Q: What does ωB97M-V//ωB97X-D3(BJ) give for the gas-phase dissociation Se(SiH3)Cl⁺ → SeCl⁺ + SiH3 (remark: not checked against measurements)?
A: The dissociation energy at 0 K is 3.41 eV.

Q: What does ωB97M-V//ωB97X-D3(BJ) give for the gas-phase reaction AlF2I⁻ → AlF2 + I⁻ (remark: not checked against measurements)?
A: The dissociation energy at 0 K is 1.72 eV.